{"compound": "a-InZnO (In:Zn = 1:1)", "system": "O atom (neighbours In at 1.97 Å (which has 5 O), In at 2.08 Å (6 O), In at 2.12 Å (6 O); 3.8 Å from the defect) at an O vacancy (charge +2; the missing O was bonded to 3 In and 1 Zn; nearest metals In at 2.1 Å, Zn at 2.5 Å, In at 2.6 Å, In at 2.6 Å and In at 3.5 Å)", "method": "LAK ΔSCF on r2SCAN geometries", "remark": "not checked against measurements; a learned potential made the glass; includes a lasting rearrangement of the glass; without the cell's charged background, about 0.2 eV higher per unit of positive charge", "O 1s BE shift vs. mean O BE of the defect-free film [eV]": -0.29}
{"compound": "a 6-atom Pt cluster on bare TiN(111), ending in Ti", "system": "lowest form found, unreacted with the surface", "method": "r2SCAN+rVV10", "remark": "this method missed its lab check; a larger cell may hold a lower, longer shape; the slab's magnetism may be an artefact; a cluster came too near its periodic image", "energy gain per atom on clustering of isolated adatoms (positive if clustering is favorable) [eV]": 0.17, "detachment energy of one atom to an isolated adatom [eV]": 0.15, "formation energy per atom relative to the bulk metal [eV]": -1.18, "binding energy per atom relative to free atoms (positive = bound) [eV]": 7.29, "energy cost of dividing into two surface-bound clusters with 4 and 2 atoms [eV]": 0.34, "energy cost of dividing into two surface-bound clusters with 3 and 3 atoms [eV]": 0.42}